First-principles data

1. tetragonal SrTaIr₂Al (I4̄m2, tetragonal): PBEsol+SOC mean atomic volume 19.7 Å^3/atom
2. tetragonal CuAl₇ (P4/mmm, tetragonal): hybrid DFT (HSE06) mean atomic volume 15.7 Å^3/atom
3. monoclinic Cd₂Sn₂As₂BiSb (C2, monoclinic), +2.4% uniaxial deformation along [100]: SevenNet-l3i5+D3(BJ) (machine-learned potential) mean atomic volume 31.6 Å^3/atom
4. cubic IrPdSi (F4̄3m, cubic): DFT (r2SCAN) mean atomic volume 14.9 Å^3/atom
5. LuAuF6 (R-3): hybrid DFT (HSE06) mean atomic volume 18.8 Å^3/atom
6. monoclinic CaSnSe₂ (C2/m, monoclinic): r2SCAN+SOC mean atomic volume 26.8 Å^3/atom
7. monoclinic Rb₂NaInCl₄ (P2/m, monoclinic): DFT (PBEsol) mean atomic volume 30.8 Å^3/atom
8. orthorhombic Ca₃Cu₂ (Immm, orthorhombic): AM05 mean atomic volume 26.5 Å^3/atom
9. Hg3SSe2 (Cmc21): DFT (LDA) mean atomic volume 27.0 Å^3/atom
10. monoclinic TiGaTa₂C₄ (P2/m, monoclinic): HSEsol mean atomic volume 10.5 Å^3/atom
11. Pd3Sn2S2 (R-3m): PET-OMat-S (machine-learned potential) mean atomic volume 19.9 Å^3/atom
12. monoclinic BeZnHgTe₃ (Cc, monoclinic): DFT (r2SCAN) mean atomic volume 28.3 Å^3/atom